Ga2Ru3Mg3B (space group P31m), Pb dopant on a Mg site, site fraction 1/9; DFT-PBEsol; substitution energy 1.50 eV
Ga2ZnIr3 (space group P4/mmm), Mg dopant on a Zn site, site fraction 1/4; BEEF-vdW (remark: doubtful: it includes the strain energy of another functional's geometry); substitution energy -0.62 eV
PdSr3 (space group Cmcm), Hf dopant on a Sr site (14-fold site), site fraction 1/18; DFT-HSE06; substitution energy 2.07 eV
NiKCs2F6 (space group Fm-3m), Rb dopant on a Cs site, site fraction 1/8; AM05 (remark: doubtful: it includes the strain energy of another functional's geometry); substitution energy 0.25 eV
Ni3N (space group P6322), Mg dopant on a Ni site, site fraction 1/18; r2SCAN+rVV10 (remark: doubtful: it includes the strain energy of another functional's geometry); substitution energy -0.54 eV
Ba2SbTe5 (space group I4mm), Sn dopant on a Sb site, site fraction 1/4; PET-OMat-S (machine-learned potential); substitution energy -0.29 eV
Pd3Ge (space group I4/mcm), Cu substituting for Pd (13-fold site), 1 in 24; DFT-PBEsol; substitution energy 0.46 eV
KReO4 (space group C2/c), Cs substituting for K, 1 in 4; DFT-HSE06 (remark: doubtful: it includes the strain energy of another functional's geometry); substitution energy 0.08 eV
Y4AsSe3 (space group Cmmm), S dopant on a Se site (site 1 of 2), site fraction 1/12; DFT-r2SCAN; substitution energy -0.31 eV
CuNi6Co (space group P4/mmm), Zn dopant on a Ni site (next to 4 Co and 8 Ni), site fraction 1/24; r2SCAN+rVV10; substitution energy -0.11 eV
rocksalt TiN (space group Fm-3m), Ba dopant on a Ti site, site fraction 1/27; DFT-r2SCAN (remark: doubtful); substitution energy 8.82 eV
L12 TaIr3 (space group Pm-3m), Bi substituting for Ta, 1 in 8; PET-OMAD-S (machine-learned potential); substitution energy 4.02 eV
Ni2ZrSi2 (space group I4/mmm), Co dopant on a Ni site, site fraction 1/10; MACE-MPA-0 (machine-learned potential); substitution energy 0.07 eV
Al2Ag3Au3 (space group P-62m), Hg dopant on an Au site, site fraction 1/9; DFT (LDA) (remark: doubtful: it includes the strain energy of another functional's geometry); substitution energy 0.90 eV
VNb3Ti4N8 (space group Cm), Mo dopant on a Ti site (site 3 of 4), site fraction 1/12; DFT-r2SCAN; substitution energy 3.36 eV
Pt2SnHfSe8 (space group P2/m), Rh dopant on a Pt site (site 2 of 2), site fraction 1/4; rVV10; substitution energy -0.06 eV